Simulation summary

Within PBEsol+DMFT, monoclinic ordered MgMo0.5W0.5Se4 [C2] is found to have a largest lasting moment of a d shell in the paramagnet of 0.058 μB and a largest instantaneous moment of a d shell of 1.778 μB.